According to harmonic transition-state theory on rev-vdW-DF2, the reaction Ir(cyclo[CH2CHCHCHCHCH])(MeCp)* → Ir(MeCp)* + cyclo[CH2CHCHCHCHCH]* on Ir(100) (remark: this method missed its lab check on barriers; a bond is so stretched that an adsorbate may be little more than its pieces; an adsorbate's ring lies on the surface, and has nearly left its metal; the barrier may be too low, as DFT didn't follow the whole path) has a log10 of the rate constant of the forward reaction in s⁻¹ at 200 °C of 8.2, a log10 of the rate constant of the forward reaction in s⁻¹ at 300 °C of 9.0 and a log10 of the rate constant of the forward reaction in s⁻¹ at 400 °C of 9.5.

At the harmonic transition-state theory on optB88-vdW//rev-vdW-DF2 level, the reaction CH2N* → HCN* + H* on Co/Si-terminated CoSi2(110) (remark: the same calculation in rev-vdW-DF2 missed its lab check on barriers) shows a log10 of the rate constant of the forward reaction in s⁻¹ at 200 °C of 1.7, a log10 of the rate constant of the forward reaction in s⁻¹ at 300 °C of 3.6, a log10 of the rate constant of the forward reaction in s⁻¹ at 400 °C of 5.0 and a log10 of the reverse reaction rate per site in s⁻¹ at unit coverages and 300 °C of 7.6.

At the harmonic transition-state theory on r2SCAN+rVV10//rev-vdW-DF2 level, the reaction MoCp2Cl2* + H* → MoCpCl2* + CpH* on Mo(110) (remark: the same calculation in rev-vdW-DF2 missed its lab check on barriers; the barrier may be far too high, as the path may not begin at the reactant's lowest pose; only an estimate, as no saddle converged; further bonds break past the saddle) shows a log10(kf/s⁻¹) at 200 °C, per site at unit coverages of 2.2, a log10(kf/s⁻¹) at 300 °C, per site at unit coverages of 4.1, a log10(kf/s⁻¹) at 400 °C, per site at unit coverages of 5.4 and a log10 of the reverse reaction rate per site in s⁻¹ at unit coverages and 300 °C of -16.1.

At the harmonic transition-state theory on optB88-vdW//rev-vdW-DF2 level, the loss of one H atom from adsorbed C₂H₅ to the Al/Ru-terminated RuAl(110) surface, leaving C₂H₄* and H* (remark: the same calculation in rev-vdW-DF2 missed its lab check on barriers) shows a log10 of the rate constant of the forward reaction in s⁻¹ at 200 °C of 12.5, a log10 of the rate constant of the forward reaction in s⁻¹ at 300 °C of 12.6, a log10 of the rate constant of the forward reaction in s⁻¹ at 400 °C of 12.7 and a log10 of the reverse reaction rate per site in s⁻¹ at unit coverages and 300 °C of 7.7.